Calculated properties

compound & theory & remark & log10 of the desorption rate constant in s⁻¹ (200 °C) & log10 of the desorption rate constant in s⁻¹ (300 °C) & log10 of the desorption rate constant in s⁻¹ (400 °C) \\
\hline
Al(CH3)2Cl adsorbed on Al-terminated Al3Ti(110) & detailed balance with unit sticking on r2SCAN+rVV10//rev-vdW-DF2 & the same calculation in rev-vdW-DF2 missed its lab check on binding energies; an adsorbate has partly split; some starts fell apart, so it may be short-lived & 6.1 & 8.0 & 9.3 \\
CH$_{4}$_ads on ruthenium (10$\bar{1}$1) & detailed balance with unit sticking on r2SCAN+rVV10//rev-vdW-DF2 & the same calculation in rev-vdW-DF2 missed its lab check on binding energies & 10.5 & 10.9 & 11.1 \\